Q: What does HISS+SOC give for a (100) film of ScZrIn (about 8 Å thick)?
A: The density of states within about 0.2 eV of the Fermi level is 0.675 states/eV per atom.

Q: What does TASK give for a Mg₅Ni(101) slab [P4/mmm, #123] (9.0 Å thin film) (remark: doubtful)?
A: The density of states within about 0.2 eV of the Fermi level is 0.407 states/eV per atom.

Q: What does LDA (VWN) give for Ag₄Al₃ [I4/mmm, #139] (remark: doubtful)?
A: The density of states within about 0.2 eV of the Fermi level is 0.272 states/eV per atom.

Task: estimate the r2SCAN meta-GGA result for La₂IrPd [Amm2, #38].
Answer: density of states within about 0.2 eV of the Fermi level 0.554 states/eV per atom and mean Fermi velocity 5.333 10⁵ m/s

Q: What does r²SCAN+D3(BJ)-ATM give for a LaYPt₂(010) slab [Amm2, #38] (5.7 Å thin film)?
A: The density of states within about 0.2 eV of the Fermi level is 0.748 states/eV per atom.

Q: What does vdW-DF-cx give for MgZr₃Rh₄ [R-3m, #166]?
A: The density of states within about 0.2 eV of the Fermi level is 0.849 states/eV per atom.

Task: estimate the r2SCAN meta-GGA result for a CrPtNi₃(100) slab [C2/m, #12] (19.0 Å thin film).
Answer: density of states within about 0.2 eV of the Fermi level 1.423 states/eV per atom

Task: estimate the DFT (PBEsol) result for a SrPdNiGa₅(100) slab [Imm2, #44] (10.0 Å thin film).
Answer: density of states within about 0.2 eV of the Fermi level 0.500 states/eV per atom

Task: estimate the TM result for a NiSn₂(010) slab [Pnma, #62] (6.0 Å thin film) (remark: doubtful).
Answer: density of states within about 0.2 eV of the Fermi level 0.679 states/eV per atom

Task: estimate the r2SCAN meta-GGA result for a SrMgZnGe₂(100) slab [I-4m2, #119] (10.9 Å thin film).
Answer: density of states within about 0.2 eV of the Fermi level 0.364 states/eV per atom

Task: estimate the HSE06 hybrid DFT result for a SrNiAl₂(110) slab [Cmcm, #63] (7.7 Å thin film).
Answer: density of states within about 0.2 eV of the Fermi level 0.389 states/eV per atom

Q: What does EV93 give for a Ta₅RhPt₄(101) slab [P4/mmm, #123] (5.5 Å thin film)?
A: The density of states within about 0.2 eV of the Fermi level is 0.779 states/eV per atom.

Q: What does HSE06 hybrid DFT give for a ZrPt₂Si₂(100) slab [P4/nmm, #129] (7.8 Å thin film)?
A: The density of states within about 0.2 eV of the Fermi level is 0.323 states/eV per atom.

Task: estimate the r²SCAN+SOC result for a NbPtPd₄(100) slab [Cmmm, #65] (7.8 Å thin film).
Answer: density of states within about 0.2 eV of the Fermi level 0.631 states/eV per atom

Task: estimate the r2SCAN meta-GGA result for the (100) surface of Hf2Sn [I4/mcm] (13.6 Å film) (remark: doubtful).
Answer: density of states within about 0.2 eV of the Fermi level 0.532 states/eV per atom

Q: What does r2SCAN meta-GGA give for the (101) surface of Rh5Cu [P4/mmm] (10.4 Å film)?
A: The density of states within about 0.2 eV of the Fermi level is 1.411 states/eV per atom.

Q: What does DFT-LDA give for the (100) surface of Mg4Zr5 [I4/mmm] (4.7 Å film)?
A: The density of states within about 0.2 eV of the Fermi level is 1.406 states/eV per atom.

Q: What does DFT (PBEsol) give for a (100) film of HfZrCoAs (about 10 Å thick (on the ordered crystal's own axes), with P for the outermost As)?
A: The density of states within about 0.2 eV of the Fermi level is 0.689 states/eV per atom, the spin polarisation near the Fermi level is 10.62 % and the largest spin moment on one atom is 0.085 μB.

Task: estimate the DFT (PBEsol) result for an InNiO₃(001) slab [Pnma, #62] (7.6 Å thin film).
Answer: density of states within about 0.2 eV of the Fermi level 0.317 states/eV per atom, spin polarisation near the Fermi level -45.37 % and largest spin moment on one atom 0.577 μB

Q: What does HSE03 give for a NbV₂C₂(11-20) slab [R-3m, #166] (9.0 Å thin film)?
A: The density of states within about 0.2 eV of the Fermi level is 0.518 states/eV per atom.

Task: estimate the DFT (PBEsol) result for a Zr₂Sn(001) slab [Pnma, #62] (9.1 Å thin film).
Answer: density of states within about 0.2 eV of the Fermi level 1.121 states/eV per atom

Task: estimate the HSE06 hybrid DFT result for Ba₃Ga₄Si₂ [C2/m, #12].
Answer: density of states within about 0.2 eV of the Fermi level 0.350 states/eV per atom

Task: estimate the HSE06+D3(BJ) result for V₂MoSe₆ [C2/m, #12] (remark: doubtful).
Answer: density of states within about 0.2 eV of the Fermi level 0.181 states/eV per atom

Task: estimate the r²SCAN+SOC result for a Zr₅RhZn₄(110) slab [P4/mmm, #123] (9.4 Å thin film).
Answer: density of states within about 0.2 eV of the Fermi level 0.855 states/eV per atom